Simulation summary

Within LDA (VWN), rock-salt InN (Fm-3m) (remark: doubtful: the gap is so narrow that the bands may be crossed or inverted) is found to have a calculated smallest direct gap of 0.954 eV. As measured, InN (P63mc) has a band gap of 0.7 eV (approximate).

Within RPBE, Pb2ScTaO6 (Amm2) (remark: doubtful) is found to have a mean electron effective mass of 0.41 m_e.

Si₄C₃Ge (R3m) was studied in r²SCAN+rVV10, where its density of states within about 0.2 eV of the Fermi level equals 0.200 states/eV per atom.

Within r²SCAN+D3(BJ), PbBe₂Ge₂ (P4/nmm) (remark: doubtful) is found to have a density of states within about 0.2 eV of the Fermi level of 0.186 states/eV per atom.

Within LDA (VWN), LiFeP (P4/nmm) (-3% uniaxial strain along [001]) is found to have a density of states within about 0.2 eV of the Fermi level of 0.502 states/eV per atom.

BaCoFeAs₂ (I4̄m2) (+2% biaxial strain in the (001) plane) was studied in DFT-PBEsol, where its strain normal to the (001) plane equals -2.233 %.

HfZrWMo₃ (R3m) (+1.5% biaxial strain in the (0001) plane) was studied in DFT-r2SCAN, where its density of states within about 0.2 eV of the Fermi level equals 0.473 states/eV per atom.

ordered W₀.₅Mo₀.₅Te₂ (P6̄m2) was studied in rVV10, where its formation energy equals -0.08 eV/atom.